First-principles data

DFT-r2SCAN predicts that a thin (100)-oriented layer of InAu₄Pd (thickness ≈ 9 Å, indices referred to the ordered cell, Ni substituted for the outermost Au) has a magnetic moment of 0.25 μB/atom. DFT-r2SCAN predicts that a (010) slab of Ru₂GdB₂ [Fddd] (6.7-Å-thick slab) has a magnetic moment of 1.42 μB/atom.